We ran isotropic Eliashberg theory in r²SCAN on Pd5Te in C2/m and found that its superconducting temperature by isotropic Eliashberg theory in r2SCAN is 0.0 K. In the lab, Pd5Te (phase not stated) shows a superconducting temperature of 0.4 K.
When NiTh$_2$C$_2$ in I4/mmm is calculated with isotropic Eliashberg theory in r²SCAN, the superconducting temperature by isotropic Eliashberg theory in r2SCAN is 0.0 K.